Calculated properties

Task: estimate the PBEsol on r²SCAN geometries result for vacancy-mediated migration of palladium in OsAl in Pm-3m, #221 (occupying the Al lattice site, associated with a missing Al atom) (remark: not checked against measurements; a lower, disordered structure isn't counted; in the lowest pair an atom of Os has filled the Al vacancy and left its own site empty).
Answer: solute–vacancy binding energy (positive = attractive) 0.47 eV

Q: What does optB86b-vdW on r²SCAN geometries give for vacancy-mediated migration of palladium in NbSi<sub>2</sub> in P6<sub>2</sub>22, #180 (occupying the Nb lattice site, associated with a missing Nb atom) (remark: not checked against measurements)?
A: The solute–vacancy binding energy (positive = attractive) is 0.23 eV.